Simulation summary

HSE predicts that HgSSe2Zn2 in Cmc21 has a computed lowest direct bandgap of 1.660 eV and a directional harmonic mean hole mass ⟨1/mh*⟩⁻¹ of 0.334 m₀.
GGA-PBEsol predicts that CoRu7W2 in P3m1 ([1-100], [0001] shear strain component = +2.25%) has an avg. NN distance rNN of 2.595 Å, a shortest bond length from Ru to its first coordination sphere of 2.521 Å and a maximum first-shell Ru–neighbour separation r_max of 2.766 Å.
r2SCAN+rVV10 gives AlNiScZn in F-43m a density of electronic states g(E) within roughly 0.2 eV on either side of the Fermi level of 0.446 states/eV per atom and an average electron speed at the Fermi level of 4.453 10⁵ m/s.
AM05 predicts that CsMoBr6 in R-3m (remark: doubtful: it includes the strain energy of another functional's geometry) has a formation energy of -1.1 eV per atom.
rMS-RPBEl predicts that Ge2Pt2SeTe in P21 (under uniaxial strain of -2% in the [010] direction) has a computed electronic band gap of 0.2 eV.
r²SCAN gives Ge2LaMo2O16Y3 in C2 (biaxially strained by +3% in the (010) plane, cell otherwise fixed) (remark: doubtful) an electron effective mass of 3.01 m₀.
r²SCAN predicts that orthorhombic CsPbBr3 in Pnma has a computed lowest direct bandgap of 3.394 eV.
r²SCAN predicts that Au2BaF2S2Sr in P4mm has a V/N of 20 Å3/atom.
evGW0@r2SCAN predicts that Ge2Si7Sn5 in R3m (at 4 GPa) has a computed electronic band gap of 0.6 eV.
GGA-PBEsol gives Co4CuPt in Pmm2 a formation energy of 0.0 eV per atom.
r²SCAN gives AgCuSiTe4Zn in I-4 a computed lowest direct bandgap of 0.443 eV.
GGA-PBEsol predicts that NbPd2 in Immm (+2.4% isotropic strain within the (001) plane) has a computed electronic band gap of 0.0 eV.
r2SCAN+D3(BJ) predicts that S8Sn2TiV in P-3m1 (biaxially strained by -3.6% in the (0001) plane, cell otherwise fixed) has a magnetic moment of 0.1 μB/atom.
HSE gives Au5GaP in P4/mmm a density of electronic states g(E) within roughly 0.2 eV on either side of the Fermi level of 0.283 states/eV per atom.
BEEF-vdW gives Ir3V in Pm-3m (at 2 GPa) a density of electronic states g(E) within roughly 0.2 eV on either side of the Fermi level of 0.573 states/eV per atom, an average electron speed at the Fermi level of 4.608 10⁵ m/s, a G_Hill of 218.4 GPa, a Hill Young's modulus EH of 533.2 GPa, a C11 of 538.0 GPa and a C12 of 208.7 GPa.
r²SCAN predicts that C3Ge4Si6Sn in Cm (remark: doubtful: it includes the strain energy of another functional's geometry) has a formation energy of 0.2 eV per atom.
HSE predicts that RhSSb in Pmn21 (under uniaxial strain of +0.75% in the [100] direction) has a computed electronic band gap of 0.6 eV.
GGA-PBEsol gives CdSe3Zn2 in P3m1 (keeping the CdZn2S3 lattice) (remark: without LO-TO splitting) an ω_max(Γ) of 279 1/cm.
PBEsol+DMFT predicts that HfZrMoTiO8 in P222 (-0.8% uniaxial strain along [010]) has a computed electronic band gap of 1.0 eV.
rVV10 predicts that IN3O3Ru in P63mc (remark: doubtful) has a directional harmonic mean hole mass ⟨1/mh*⟩⁻¹ of 3.552 m₀.
SCAN+rVV10 gives SiSb2Te4 in R3m (R3m order with 30% unlike pairs) (remark: doubtful: it includes the strain energy of another functional's geometry) an energy difference ΔE with respect to the R-3m arrangement having 40% dissimilar-atom pairs of -4.143 meV atom⁻¹.
GFN1-xTB (tight binding) gives Rh7Si in Fm-3m a V/N of 14 Å3/atom.
MN15-L gives hcp zinc a density of electronic states g(E) within roughly 0.2 eV on either side of the Fermi level of 0.178 states/eV per atom and an average electron speed at the Fermi level of 14.98 10⁵ m/s.
GFN1-xTB (tight binding) predicts that Pb5SSe2Te2 in Imm2 (under uniaxial strain of +0.5% in the [010] direction) has an E(ε) − E(0) of 0.575 meV atom⁻¹ and a uniaxial stress (tension positive) of 1.343 GPa.